{"formula": "GeSiC", "sg": "Imm2", "case": "(010) surface, 6.8 Å film", "xc": "rVV10", "work function [eV]": 4.79}
{"formula": "TiGa3", "sg": "Pm-3m", "xc": "r²SCAN", "density of states within about 0.4 eV of the Fermi level [states/eV per atom]": 0.498}
{"formula": "quartz-type BeF2", "sg": "P3121", "case": "lithium-for-beryllium substitution, dopant: Li, 5.56%", "xc": "GGA-PBE", "lattice constant a [Å]": 4.881, "lattice constant c [Å]": 5.333, "mean distance from the doped site to its 4 nearest neighbours [Å]": 1.814, "change in volume per atom [%]": 2.620}
{"formula": "HfCo2", "sg": "Fd-3m", "case": "zinc-for-cobalt substitution, 1 in every 16 substituted", "xc": "PET-OMat-S (machine-learned potential)", "substitution energy [eV]": 0.21}
{"formula": "CaPd3O4", "sg": "Pm-3n", "case": "nitrogen-for-oxygen substitution, 1 in every 16 substituted", "xc": "MS2", "remark": "doubtful", "density of states within about 0.4 eV of the Fermi level [states/eV per atom]": 0.211}
{"formula": "Na12Zn2SeS7", "sg": "P3m1", "xc": "PET-OMat-S (machine-learned potential)", "shear modulus (Hill average) [GPa]": 13.43, "Young's modulus (Hill average) [GPa]": 35.05, "highest zone-centre vibration of the computed cell [cm⁻¹]": 289.0, "energy of mixing from Na6ZnSe4 and Na6ZnS4 in the P63mc structure [meV/atom]": 1.958, "Poisson's ratio (Hill average)": 0.304, "longitudinal speed of sound in a polycrystal [km/s]": 4.462}
{"formula": "PbSiGe2(11-20) slab", "sg": "R3m", "case": "8.5-Å-thick slab", "xc": "GGA-PBE", "surface energy [J/m2]": 0.57}
{"formula": "NbC", "case": "slab cut parallel to the (001) plane, ≈11 Å thick, Nb → Sc substitution at the outermost Nb sites", "xc": "GGA-PBE", "mean distance to the nearest neighbour [Å]": 2.176, "height between the outermost atoms [Å]": 9.044, "distance from a replaced site to the nearest atom of the rest of the film [Å]": 2.244}
{"formula": "Al2GaP2As", "sg": "P3m1", "case": "(11-20) surface, 3.9 Å film", "xc": "HSE06+D3(BJ)", "electron affinity [eV]": 3.43}
{"formula": "Rb2PdHgI6", "sg": "I4/mmm", "xc": "r2SCAN+SOC", "remark": "doubtful: it includes the strain energy of another functional's geometry", "energy of formation [eV/atom]": -1.00}
{"formula": "AlB2-type YB2", "sg": "P6/mmm", "case": "neutral oxygen in an interstitial position, supercell of 24 atoms, under yttrium-rich conditions", "xc": "GGA-PBEsol", "remark": "doubtful: it includes the strain energy of another functional's geometry", "defect formation energy [eV]": -2.45}
{"formula": "In6PSb5(10-10) slab", "sg": "P-3m1", "case": "3.7-Å-thick slab", "xc": "GGA-PBEsol", "work function [eV]": 4.41}